DFT results

Q: What does DD-PBE0 give for Hf(Nb) (6-fold site) in triclinic LuAlNb2O8 (P1, #1) (1 out of 6)?
A: The calculated largest energy gap near the Fermi level is 3.521 eV, the calculated highest occupied to lowest unoccupied eigenvalue gap is 3.521 eV, the net spin magnetisation per cell is 1 μB and the maximum spin magnetic moment on a single atom is 0.759 μB.

Q: What does HLE16 give for Cl(Se) (site 1 of 2) in trigonal Sn3S4Se2 (P3m1, #156) (1 out of 14)?
A: The calculated largest energy gap near the Fermi level is 1.196 eV and the calculated highest occupied to lowest unoccupied eigenvalue gap is 0.000 eV.

Task: estimate the r2SCANh result for orthorhombic SnGe5Si8 (Imm2, #44).
Answer: calculated largest energy gap near the Fermi level 0.672 eV and calculated highest occupied to lowest unoccupied eigenvalue gap 0.672 eV

Task: estimate the CAM-B3LYP result for Sr2Bi2O5 (P21/c).
Answer: calculated largest energy gap near the Fermi level 6.102 eV and calculated highest occupied to lowest unoccupied eigenvalue gap 6.102 eV

Task: estimate the PBEsol+D3(BJ) result for monoclinic CsAuZnTe2 (C2/m, #12).
Answer: calculated largest energy gap near the Fermi level 1.342 eV and calculated highest occupied to lowest unoccupied eigenvalue gap 1.342 eV

Task: estimate the HSE06 result for Fe(Ga) (site 3 of 8) in monoclinic ordered GaAs0.875Sb0.125 (Pm, #6) (1 out of 16) (remark: doubtful: the moment doesn't fit the electron count, so bands are partly filled on this k-mesh).
Answer: calculated largest energy gap near the Fermi level 0.596 eV, calculated highest occupied to lowest unoccupied eigenvalue gap 0.000 eV, net spin magnetisation per cell 3.252 μB and maximum spin magnetic moment on a single atom 3.384 μB

Q: What does HSE06 give for P substituting for N in Ba3NF3 (P21/m) (1 in 4)?
A: The calculated largest energy gap near the Fermi level is 2.239 eV and the calculated highest occupied to lowest unoccupied eigenvalue gap is 2.239 eV.

Task: estimate the HSE06 result for cubic Cs2SiH6 (Fm-3m, #225).
Answer: calculated largest energy gap near the Fermi level 3.407 eV and calculated highest occupied to lowest unoccupied eigenvalue gap 3.407 eV

Q: What does HSE06 give for rhombohedral Ba3W2O9 (R-3c, #167)?
A: The calculated largest energy gap near the Fermi level is 5.129 eV and the calculated highest occupied to lowest unoccupied eigenvalue gap is 5.129 eV.

Task: estimate the HSE06 result for Ti substituting for Sn in Hf2SnGeO8 (Cmm2) (1 in 4).
Answer: calculated largest energy gap near the Fermi level 4.143 eV and calculated highest occupied to lowest unoccupied eigenvalue gap 4.143 eV

Task: estimate the RS-DDH result for Zr substituting for Nb (site 2 of 2) in Nb2MoO8 (P1) (1 in 6).
Answer: calculated largest energy gap near the Fermi level 2.683 eV and calculated highest occupied to lowest unoccupied eigenvalue gap 0.000 eV

Task: estimate the LDA result for HPbSeBr (C2/m).
Answer: calculated largest energy gap near the Fermi level 1.515 eV and calculated highest occupied to lowest unoccupied eigenvalue gap 1.515 eV

Task: estimate the WC result for I(Te) in trigonal Zn3S2Te (P3m1, #156) (1 out of 4).
Answer: calculated largest energy gap near the Fermi level 0.535 eV and calculated highest occupied to lowest unoccupied eigenvalue gap 0.000 eV

Q: What does rVV10 give for Be(Bi) in rhombohedral GeBi2Te4 (R-3m, #166) (1 out of 8)?
A: The calculated largest energy gap near the Fermi level is 0.668 eV and the calculated highest occupied to lowest unoccupied eigenvalue gap is 0.000 eV.
In the lab, undoped GeBi2Te4 (R-3m) shows a band gap of 0.18 eV.

Q: What does SCAN+rVV10 give for Hg substituting for Cd in Cd3Zn4Se7 (R3) (1 in 6)?
A: The calculated largest energy gap near the Fermi level is 1.122 eV and the calculated highest occupied to lowest unoccupied eigenvalue gap is 1.122 eV.

Q: What does r²SCAN give for Pb(Al) (site 3 of 3) in rhombohedral Ga4Al3P4As3 (R3m, #160) (1 out of 9)?
A: The calculated largest energy gap near the Fermi level is 0.825 eV and the calculated highest occupied to lowest unoccupied eigenvalue gap is 0.000 eV.

Q: What does r2SCAN+D3(BJ)-ATM give for RbBaRhF6 (F-43m)?
A: The calculated largest energy gap near the Fermi level is 2.773 eV and the calculated highest occupied to lowest unoccupied eigenvalue gap is 2.773 eV.

Q: What does r2SCAN+D4 give for Se(Te) (site 1 of 3) in tetragonal MgCd5Te6 (P-4m2, #115) (1 out of 12)?
A: The calculated largest energy gap near the Fermi level is 1.397 eV and the calculated highest occupied to lowest unoccupied eigenvalue gap is 1.397 eV.

Q: What does B1WC give for MgAg2SnSe4 (I-4)?
A: The calculated largest energy gap near the Fermi level is 1.194 eV and the calculated highest occupied to lowest unoccupied eigenvalue gap is 1.194 eV.

Q: What does r²SCAN give for Y(Sc) (site 1 of 2) in orthorhombic Sc2S3 (Fddd, #70) (1 out of 16)?
A: The calculated largest energy gap near the Fermi level is 1.386 eV and the calculated highest occupied to lowest unoccupied eigenvalue gap is 1.386 eV.
In experiments on undoped Sc2S3 (Fddd), the band gap is 2.8 eV.

Q: What does r²SCAN give for Sb(Sn) in orthorhombic Cd3ZnSn2O8 (Imm2, #44) (1 out of 4)?
A: The calculated largest energy gap near the Fermi level is 0.764 eV and the calculated highest occupied to lowest unoccupied eigenvalue gap is 0.000 eV.

Task: estimate the r²SCAN result for neutral Si(Mg) (4-fold site) in monoclinic Mg4SnSiO8 (C2/m, #12) (28-atom simulation cell).
Answer: calculated largest energy gap near the Fermi level 1.928 eV and calculated highest occupied to lowest unoccupied eigenvalue gap 1.031 eV

Q: What does rVV10 give for a freestanding sheet of SbSeCl?
A: The calculated largest energy gap near the Fermi level is 1.242 eV and the calculated highest occupied to lowest unoccupied eigenvalue gap is 1.242 eV.

Task: estimate the GW (G₀W₀@r2SCAN) result for trigonal Na2ZrF6 (P-31m, #162).
Answer: calculated largest energy gap near the Fermi level 11.90 eV and calculated highest occupied to lowest unoccupied eigenvalue gap 11.90 eV